Computed values

Compound  Symmetry  Case  Functional  Remark  Result
Ba1 Bi1 F6  No. 132  -  r2SCAN  -  volume 18 Å^3/atom
Ag6 Cl12 Ru1  No. 148  -  r2SCAN  -  θ_CW -13 K
Au1 Fr1 Pu1 Se3  No. 63  -  r²SCAN+rVV10 shifted to the HSE06 gap  -  optical absorption coefficient for vertical transitions at a wavelength of 589 nm 14 per μm; η_max of an ideal 0.5 μm thick solar cell (direct transitions only) 13.3 %
Ir1 Zn1 Zr4  No. 97  -  r2SCAN  -  magnitude of C_Q(Ir) 81.5 MHz; highest Ir NQR frequency 40.7 MHz
As2 O6 S1  No. 18  Cr-for-As substitution  r²SCAN+rVV10 with HSE06 band edges  -  transition level ε(+2/+1) measured from the VBM 0.35 eV
HfVInC  P63mc  -  r²SCAN with spin–orbit coupling  -  anisotropy constant K -0.11 MJ/m³; magnetocrystalline energy -0.043 meV per magnetic atom
K2Ni(CO3)2·4H2O  No. 14  at 300 K  r²SCAN+U+rVV10  -  a-axis lattice thermal conductivity 1.3 W/mK; κ_L,b 1.6 W/mK; lattice thermal conductivity κ_l in the c direction 1.5 W/mK
body-centered cubic Nb(110)/monoclinic B4C(010)  -  -  r²SCAN+rVV10  -  interfacial dipole shift -0.42 eV
anatase TiO2  I41/amd  interstitial As  r²SCAN with HSE06 band edges  further charges may be stable  transition level ε(+5/+3) measured down from the CBM 0.63 eV
Al1 Fe1 V2  No. 139  -  r²SCAN with spin–orbit coupling  -  orbital contribution to the Fe magnetic moment with spins oriented along the c axis 0.054 Bohr magnetons; Fe orbital magnetic moment (spin quantization axis along a) 0.054 Bohr magnetons
Cl6 Cs2 In1 Mn1  No. 166  -  r²SCAN+U+rVV10 shifted to the HSE06 gap  -  RI at 589 nm 1.33
Na2 O11 Ta4  No. 167  W-for-Ta substitution, site 6b at 0 0 0  r²SCAN with HSE06 band edges  -  transition level ε(+1/0) measured from the VBM 4.07 eV; transition level ε(+1/0) measured down from the CBM 0.95 eV; transition level ε(0/−1) measured from the VBM 4.28 eV; transition level ε(0/−1) measured down from the CBM 0.73 eV; transition level ε(−1/−2) measured from the VBM 4.58 eV; transition level ε(−1/−2) measured down from the CBM 0.43 eV